SrSe [P6₃/mmc] by HSE → computed smallest direct gap 3.44 eV, computed Eg^SOC 3.14 eV, computed SOC-corrected minimum direct gap 3.29 eV [observed: SrSe (NaCl structure, Fm-3m): smallest direct gap = 4.47 eV (2 K, at X); SrSe (phase not stated): band gap = 3.81 eV (2 K, indirect, X-Γ)]
RhPS [P2₁3] by r²SCAN → compression modulus 173 GPa